First-principles data

Q: What does HSE give for tungsten on a lattice site in diamond-cubic Ge (at the measured lattice, charge 0, spin 1, about Td symmetry, nucleus: Ge with 3 Ge at 2.45 Å and 1 W at 2.48 Å, 2.48 Å from the atom with the most spin, mean of 4 alike) (remark: the isotropic part lacks core polarization)?
A: The ⁷³Ge hyperfine principal value A<sub>1</sub> (ordered by increasing magnitude) is 15.6 MHz, the germanium-73 hyperfine tensor eigenvalue with the middle absolute value is 15.6 MHz and the ⁷³Ge principal hyperfine coupling constant (largest in magnitude) is 17.9 MHz.

Q: What does HSE give for nickel incorporated on the germanium sublattice in rutile GeO<sub>2</sub> (charge -1, spin 1/2, about D2h symmetry, nucleus: Ge with 6 O at 1.87 to 1.94 Å, 3.4 Å from the atom with the most spin, mean of 4 alike) (remark: the isotropic part lacks core polarization)?
A: The ⁷³Ge hyperfine principal value A<sub>1</sub> (ordered by increasing magnitude) is -1.37 MHz, the germanium-73 hyperfine tensor eigenvalue with the middle absolute value is -1.41 MHz and the ⁷³Ge principal hyperfine coupling constant (largest in magnitude) is -1.57 MHz.

Task: estimate the HSE result for cadmium incorporated on the silicon sublattice in zinc-blende Si<sub>0.5</sub>Ge<sub>0.5</sub> (F-43m, no. 216) (an ordered alloy, charge -1, spin 1/2, about Cs symmetry, nucleus: Ge with 3 Si at 2.37 to 2.38 Å and 1 Cd at 2.63 Å, with the most spin) (remark: sensitive to the k-mesh; the isotropic part lacks core polarization).
Answer: ⁷³Ge hyperfine principal value A<sub>1</sub> (ordered by increasing magnitude) -18.4 MHz, germanium-73 hyperfine tensor eigenvalue with the middle absolute value -18.5 MHz and ⁷³Ge principal hyperfine coupling constant (largest in magnitude) -69.9 MHz